First-principles data

At the HSE06 hybrid DFT level, amorphous InZnO_x with In/Zn = 1/3 (atomic ratio) (remark: a learned potential made the glass) shows an In contribution to the valence band maximum of 1 %, a Zn contribution to the valence band maximum of 19 % and an O contribution to the valence band maximum of 80 %.